| crystal | space group | system | functional | remark | result |
|---|---|---|---|---|---|
| Ti$_4$GaSn | P$\bar{6}$m2, hexagonal | - | HSE06 | doubtful: the k-mesh, or the interpolation on it, may be too coarse | D(E) averaged from about 0.2 eV below to about 0.2 eV above E$_F$ 0.555 states/eV per atom |
| L12 Pt$_3$Pb | - | - | LDA | - | D(E) averaged from about 0.2 eV below to about 0.2 eV above E$_F$ 0.309 states/eV per atom; average band velocity magnitude at E$_F$ 2.900 10⁵ m/s |
| Hf3SSe3Te2 | P3m1 | - | r²SCAN+rVV10 | - | D(E) averaged from about 0.2 eV below to about 0.2 eV above E$_F$ 0.154 states/eV per atom |
| WMn$_2$Si | Fm$\bar{3}$m, cubic | - | HSE06 | - | D(E) averaged from about 0.2 eV below to about 0.2 eV above E$_F$ 0.090 states/eV per atom |
| MgScTiCSn | Pmmm | - | r2SCAN | - | D(E) averaged from about 0.2 eV below to about 0.2 eV above E$_F$ 0.552 states/eV per atom |
| Ru$_4$Zn$_2$SnGe | P4/mmm, tetragonal | lattice fixed to that of Ru$_4$Zn$_2$GaGe | PBEsol | - | D(E) averaged from about 0.2 eV below to about 0.2 eV above E$_F$ 0.941 states/eV per atom |
| IrCuAl$_2$ | Fm$\bar{3}$m, cubic | - | PBEsol | - | D(E) averaged from about 0.2 eV below to about 0.2 eV above E$_F$ 0.362 states/eV per atom; average band velocity magnitude at E$_F$ 8.128 10⁵ m/s; G$_H$ 50.81 GPa; Young's modulus (Voigt–Reuss–Hill average) 139.7 GPa; elastic stiffness c11 204.1 GPa; elastic stiffness c12 175.6 GPa |
| TaWSe$_3$Te | P3m1, trigonal | - | LDA | - | D(E) averaged from about 0.2 eV below to about 0.2 eV above E$_F$ 0.685 states/eV per atom |
| Pd$_3$MgCu$_2$ | P$\bar{3}$m1, trigonal | - | HSEsol+SOC | - | D(E) averaged from about 0.2 eV below to about 0.2 eV above E$_F$ 0.273 states/eV per atom |
| AlBAsSb | R3m, rhombohedral | - | PBEsol | - | D(E) averaged from about 0.2 eV below to about 0.2 eV above E$_F$ 0.269 states/eV per atom; average band velocity magnitude at E$_F$ 4.748 10⁵ m/s |
| TiNbCN | Pmm2, orthorhombic | - | AM05 | - | D(E) averaged from about 0.2 eV below to about 0.2 eV above E$_F$ 0.759 states/eV per atom; average band velocity magnitude at E$_F$ 2.582 10⁵ m/s |
| body-centered cubic Ba | - | - | HSEsol | - | D(E) averaged from about 0.2 eV below to about 0.2 eV above E$_F$ 0.992 states/eV per atom; average band velocity magnitude at E$_F$ 4.681 10⁵ m/s |